Calculations on a two-dimensional crystal of trigonal ordered In0.5Ga0.5Se in #156 (2-layer-thick film) with PBE+D3(BJ) yield a mean NN distance of 2.570 Å, a vertical distance between the top and bottom atoms of 13.32 Å and an average interlayer distance d of 8.076 Å.